Computed values

* BFSe (P3m1): SOGGA (remark: doubtful) harmonic mean of the directional hole effective masses 0.330 m_0
* AgSbTe (C2/c): PBEsol (remark: doubtful) harmonic mean of the directional hole effective masses 0.219 m_0